When Zr3GaC2 (zirconium gallium carbide) [No. 194] is calculated with r²SCAN, the elongation of the equilibrium shape is 1.15, the flatness of the equilibrium shape is 1, the share of the equilibrium shape on its main form of face is 51 %, the mean surface energy of the equilibrium shape is 2.04 J/m², the formation energy of a 5 nm particle is -0.657 eV per atom and the sphericity of the equilibrium shape is 0.93.

When RbDyCdSe3 (rubidium dysprosium cadmium selenide) [No. 63] is calculated with r2SCAN+rVV10, the elongation of the equilibrium shape is 1.07, the flatness of the equilibrium shape is 1.47, the share of the equilibrium shape on its main form of face is 37 %, the mean surface energy of the equilibrium shape is 0.47 J/m², the formation energy of a 5 nm particle is -1.465 eV per atom and the sphericity of the equilibrium shape is 0.89.

When Al2MoO6 (aluminum molybdenum oxide) [No. 136] is calculated with r2SCAN+U, the elongation of the equilibrium shape is 1.74, the flatness of the equilibrium shape is 1, the share of the equilibrium shape on its main form of face is 45 %, the mean surface energy of the equilibrium shape is 1.03 J/m², the formation energy of a 5 nm particle is -2.614 eV per atom and the sphericity of the equilibrium shape is 0.89.

We ran r2SCAN+rVV10 on Ti4O5 (titanium oxide) [No. 87] and found that its elongation of the equilibrium shape is 1, its flatness of the equilibrium shape is 1.019, its share of the equilibrium shape on its main form of face is 60 %, its mean surface energy of the equilibrium shape is 1.43 J/m², its formation energy of a 5 nm particle is -2.887 eV per atom and its sphericity of the equilibrium shape is 0.85.

When BiScO4 [P2/c] is calculated with r²SCAN, the elongation of the equilibrium shape is 1.01, the flatness of the equilibrium shape is 1.14, the share of the equilibrium shape on its main form of face is 26 %, the mean surface energy of the equilibrium shape is 1.086 J/m², the formation energy of a 5 nm particle is -2.027 eV per atom and the sphericity of the equilibrium shape is 0.93.

When Sc2Ir12Ge7 [P-6] is calculated with r²SCAN (remark: with most of the surface rearranged), the elongation of the equilibrium shape is 1, the flatness of the equilibrium shape is 1.061, the mean surface energy of the equilibrium shape is 1.72 J/m², the formation energy of a 5 nm particle is -0.225 eV per atom and the sphericity of the equilibrium shape is 0.94.

We ran r²SCAN on Zr3N (zirconium nitride) [No. 167] and found that its elongation of the equilibrium shape is 1.1, its flatness of the equilibrium shape is 1, its mean surface energy of the equilibrium shape is 1.92 J/m², its formation energy of a 5 nm particle is -0.750 eV per atom and its sphericity of the equilibrium shape is 0.96.

We ran r²SCAN on PrRh2Si2 (praseodymium rhodium silicide) [No. 139] and found that its elongation of the equilibrium shape is 1, its flatness of the equilibrium shape is 1.26, its share of the equilibrium shape on its main form of face is 35.4 %, its mean surface energy of the equilibrium shape is 1.64 J/m², its formation energy of a 5 nm particle is -0.915 eV per atom and its sphericity of the equilibrium shape is 0.95.

We ran r2SCAN+rVV10 on Mg6Cd2O (magnesium cadmium oxide) [No. 225] and found that its elongation of the equilibrium shape is 1, its flatness of the equilibrium shape is 1, its mean surface energy of the equilibrium shape is 0.827 J/m², its formation energy of a 5 nm particle is -0.463 eV per atom and its sphericity of the equilibrium shape is 0.96.

We ran r2SCAN+rVV10 on Ba4LaS5 (barium lanthanum sulfide) [No. 87] and found that its elongation of the equilibrium shape is 1, its flatness of the equilibrium shape is 1.067, its share of the equilibrium shape on its main form of face is 62 %, its mean surface energy of the equilibrium shape is 0.53 J/m², its formation energy of a 5 nm particle is -2.271 eV per atom and its sphericity of the equilibrium shape is 0.81.

When CuCrHfSe4 (copper chromium hafnium selenide) [No. 74] is calculated with r²SCAN, the elongation of the equilibrium shape is 1.04, the flatness of the equilibrium shape is 1.19, the share of the equilibrium shape on its main form of face is 45 %, the mean surface energy of the equilibrium shape is 0.58 J/m², the formation energy of a 5 nm particle is -0.911 eV per atom and the sphericity of the equilibrium shape is 0.89.

When In2CdGeN4 [No. 121] is calculated with r²SCAN, the elongation of the equilibrium shape is 1, the flatness of the equilibrium shape is 1.13, the share of the equilibrium shape on its main form of face is 35 %, the mean surface energy of the equilibrium shape is 1.61 J/m², the formation energy of a 5 nm particle is 0.096 eV per atom and the sphericity of the equilibrium shape is 0.93.

When Fe2(C2H10N2)(SO4)2F2·2H2O [No. 2] is calculated with r2SCAN+rVV10, the elongation of the equilibrium shape is 1.28, the flatness of the equilibrium shape is 1.16, the share of the equilibrium shape on its main form of face is 30 %, the mean surface energy of the equilibrium shape is 0.46 J/m², the formation energy of a 5 nm particle is -1.033 eV per atom and the sphericity of the equilibrium shape is 0.87.

When layered perovskite distrontium iridium tetroxide is calculated with r²SCAN, the elongation of the equilibrium shape is 1, the flatness of the equilibrium shape is 1.367, the share of the equilibrium shape on its main form of face is 42 %, the mean surface energy of the equilibrium shape is 0.91 J/m², the formation energy of a 5 nm particle is -2.083 eV per atom and the sphericity of the equilibrium shape is 0.87.

When zirconium(IV) silicate [No. 141] is calculated with r²SCAN, the elongation of the equilibrium shape is 1.44, the flatness of the equilibrium shape is 1, the share of the equilibrium shape on its main form of face is 54 %, the mean surface energy of the equilibrium shape is 1.31 J/m², the formation energy of a 5 nm particle is -3.301 eV per atom and the sphericity of the equilibrium shape is 0.89.

When Sr2Hf7O16 (strontium hafnium oxide) [No. 148] is calculated with r²SCAN, the elongation of the equilibrium shape is 1.35, the flatness of the equilibrium shape is 1, the share of the equilibrium shape on its main form of face is 87 %, the mean surface energy of the equilibrium shape is 1.05 J/m², the formation energy of a 5 nm particle is -3.619 eV per atom and the sphericity of the equilibrium shape is 0.83.

When Mo6LaSe4S4 [No. 1] is calculated with r2SCAN+rVV10, the elongation of the equilibrium shape is 1.1, the flatness of the equilibrium shape is 1.03, the share of the equilibrium shape on its main form of face is 14 %, the mean surface energy of the equilibrium shape is 0.84 J/m², the formation energy of a 5 nm particle is -0.886 eV per atom and the sphericity of the equilibrium shape is 0.94.

When Ni3N [P6322] is calculated with r²SCAN, the elongation of the equilibrium shape is 1.04, the flatness of the equilibrium shape is 1, the share of the equilibrium shape on its main form of face is 43 %, the mean surface energy of the equilibrium shape is 1.78 J/m², the formation energy of a 5 nm particle is 0.160 eV per atom and the sphericity of the equilibrium shape is 0.96.

When ζ-Ti4N3 is calculated with r2SCAN+rVV10, the elongation of the equilibrium shape is 1.03, the flatness of the equilibrium shape is 1, the share of the equilibrium shape on its main form of face is 85 %, the mean surface energy of the equilibrium shape is 2.063 J/m², the formation energy of a 5 nm particle is -1.619 eV per atom and the sphericity of the equilibrium shape is 0.83.

We ran r²SCAN on Ti5MoN6 [C2/m] and found that its elongation of the equilibrium shape is 1, its flatness of the equilibrium shape is 1.01, its share of the equilibrium shape on its main form of face is 66 %, its mean surface energy of the equilibrium shape is 1.388 J/m², its formation energy of a 5 nm particle is -1.553 eV per atom and its sphericity of the equilibrium shape is 0.81.

When D0a Ni3Mo is calculated with r²SCAN, the elongation of the equilibrium shape is 1.02, the flatness of the equilibrium shape is 1.05, the mean surface energy of the equilibrium shape is 2.64 J/m², the formation energy of a 5 nm particle is 0.188 eV per atom and the sphericity of the equilibrium shape is 0.95.

We ran r2SCAN+rVV10 on CoAl5 intermetallic [No. 140] and found that its elongation of the equilibrium shape is 1.07, its flatness of the equilibrium shape is 1, its share of the equilibrium shape on its main form of face is 25 %, its mean surface energy of the equilibrium shape is 1.58 J/m², its formation energy of a 5 nm particle is -0.035 eV per atom and its sphericity of the equilibrium shape is 0.97.

We ran r²SCAN on HfZr3O [Pm-3m] and found that its elongation of the equilibrium shape is 1, its flatness of the equilibrium shape is 1, its share of the equilibrium shape on its main form of face is 47 %, its mean surface energy of the equilibrium shape is 1.787 J/m², its formation energy of a 5 nm particle is -0.916 eV per atom and its sphericity of the equilibrium shape is 0.94.

We ran r2SCAN+rVV10 on LiMnI4 [P2/m] and found that its elongation of the equilibrium shape is 1.51, its flatness of the equilibrium shape is 1.4, its share of the equilibrium shape on its main form of face is 35 %, its mean surface energy of the equilibrium shape is 0.17 J/m², its formation energy of a 5 nm particle is -0.775 eV per atom and its sphericity of the equilibrium shape is 0.85.